Computed values

r²SCAN gives the neutral H_i defect in tetragonal ordered Zr0.75Ti0.25N (#139) (32 atoms per supercell, pure elements as reference) a formation energy of 1.61 eV.
r²SCAN predicts that a neutral Gd vacancy in GdCu4In (F-43m) (24-atom cell, from the pure elements) has a formation energy of 2.48 eV.
GGA-PBEsol gives a neutral Au vacancy (next to 2 Mg, 6 Y and 1 Zn) in Mg2Y3Au3Zn (Cm) (27-atom cell, from the pure elements) (remark: doubtful: it relaxed to a cell whose proportions differ from the given one's by over 8%) a formation energy of 2.51 eV.
LDA gives the neutral Sb_i defect in tetragonal MgLa2Ni3Sb4 (#115) (30 atoms per supercell, pure elements as reference) (remark: doubtful: it includes the strain energy of another functional's geometry) a formation energy of 1.76 eV.
r²SCAN gives the neutral V_Ga defect in tetragonal BaZn3Ga4 (#123) (32 atoms per supercell, pure elements as reference) a formation energy of 1.26 eV.
GAM gives the neutral V_Ga defect (site 3 of 5) in orthorhombic Ga5AlAs2Sb4 (#25) (24 atoms per supercell, pure elements as reference) a formation energy of 2.26 eV.
r²SCAN predicts that a neutral Sn vacancy (site 2 of 2) in Sn4GeTe5 (C2/m) (30-atom cell, from the pure elements) (remark: doubtful) has a formation energy of 0.22 eV.
optB88-vdW predicts that the neutral Y_i defect in monoclinic Y2CuSe (#11) (32 atoms per supercell, pure elements as reference) (remark: doubtful: it includes the strain energy of another functional's geometry) has a formation energy of 3.53 eV.
MACE-MPA-0 (machine-learned potential) predicts that a neutral Pt vacancy in YPt2Cu (P4/mmm) (32-atom cell, from the pure elements) has a formation energy of 1.73 eV.
MACE-MPA-0 (machine-learned potential) predicts that the neutral V_Ni defect (site 2 of 3) in tetragonal Y2Ni4ZnAs3 (#115) (30 atoms per supercell, pure elements as reference) has a formation energy of 0.64 eV.
HSE predicts that the neutral O_i defect in orthorhombic NbSn5 (#51) (24-atom simulation cell, Sn-rich chemical potentials) (remark: doubtful: it includes the strain energy of another functional's geometry) has a formation energy of -1.59 eV.
r2SCAN+rVV10 predicts that the neutral Mo_S defect (site 3 of 6) in trigonal TaMoS3Se (#156) (36 atoms per supercell, pure elements as reference) has a formation energy of 4.17 eV.
r²SCAN predicts that the neutral B_i defect in tetragonal Ta4AlSi (#124) (24 atoms per supercell, pure elements as reference) has a formation energy of 0.83 eV.
r²SCAN gives the neutral Se_i defect in tetragonal RbNaSe (#129) (24 atoms per supercell, pure elements as reference) a formation energy of 0.68 eV.
GGA-PBEsol predicts that the neutral V_O defect (5-fold site) in CaH2O2-II (40 atoms per supercell, pure elements as reference) has a formation energy of 4.17 eV.
r2SCAN+SOC predicts that a neutral N vacancy (site 2 of 3) in Ta4Nb4CN3 (P3m1) (48-atom cell, from the pure elements) (remark: doubtful: it includes the strain energy of another functional's geometry) has a formation energy of 3.16 eV.
GGA-PBEsol predicts that the neutral V_Sn defect in tetragonal CaSn2Sb (#123) (32 atoms per supercell, pure elements as reference) has a formation energy of 0.46 eV.
LDA predicts that a neutral As-on-Al antisite (next to 3 As and 1 P) in Al3B2P3As2 (R3m) (70-atom cell, from the pure elements) (remark: doubtful: it includes the strain energy of another functional's geometry) has a formation energy of 2.15 eV.
AM05 predicts that a neutral Ca vacancy in Ca2PdCuP2 (P-6m2) (24-atom cell, from the pure elements) (remark: doubtful: it includes the strain energy of another functional's geometry) has a formation energy of 4.09 eV.
PET-OMat-S (machine-learned potential) predicts that the neutral V_W defect in tetragonal W2Al5 (#127) (42-atom simulation cell, W-rich chemical potentials) has a formation energy of 1.12 eV.
LDA gives a neutral Nb-on-Te antisite in NbTeBr3 (P2/c) (40-atom cell, from the pure elements) (remark: doubtful: it includes the strain energy of another functional's geometry) a formation energy of 0.92 eV.
GGA-PBEsol gives the neutral V_Ir defect in cubic ZrIrCo4 (#216) (24 atoms per supercell, pure elements as reference) a formation energy of 2.87 eV.
r²SCAN predicts that the neutral Zr_Ti defect in tetragonal HfZr2TiN4 (#119) (32 atoms per supercell, pure elements as reference) has a formation energy of -0.21 eV.
GGA-PBEsol predicts that the neutral B_i defect in orthorhombic LaScNi10 (#47) (24 atoms per supercell, pure elements as reference) has a formation energy of 0.20 eV.
PET-OMAD-S (machine-learned potential) gives the neutral Ga_As defect (site 3 of 5) in monoclinic In2Ga4As5Sb (#6) (48 atoms per supercell, pure elements as reference) a formation energy of 1.46 eV.
GGA-PBEsol predicts that the neutral H_i defect in trigonal BaPdSbO6 (#149) (27 atoms per supercell, pure elements as reference) has a formation energy of -2.00 eV.
r²SCAN predicts that the neutral Vac_Ga defect in tetragonal V2CoGa (#123) (32 atoms per supercell, pure elements as reference) has a formation energy of 3.25 eV.
r²SCAN predicts that a neutral O vacancy (5-fold site) in Sr3Cr2O8 (R-3m) (26-atom cell, from the pure elements) has a formation energy of 3.46 eV.
r²SCAN gives the neutral V_Cu defect in monoclinic Ag7Cu2 (#12) (36-atom simulation cell, Cu-rich chemical potentials) a formation energy of 0.43 eV.
BLYP predicts that the neutral V_Zr defect in monoclinic ZrTi2Al5 (#12) (32 atoms per supercell, pure elements as reference) (remark: doubtful: it includes the strain energy of another functional's geometry) has a formation energy of 1.83 eV.
vdW-DF-C09 gives the neutral Rh_i defect in orthorhombic RuRhAl12 (#38) (28 atoms per supercell, pure elements as reference) (remark: doubtful: it includes the strain energy of another functional's geometry) a formation energy of -0.78 eV.
PET-OMat-S (machine-learned potential) gives the neutral V_S defect (site 4 of 6) in a sheet of TiSnS3Se (36 atoms per supercell, pure elements as reference) a formation energy of 1.14 eV.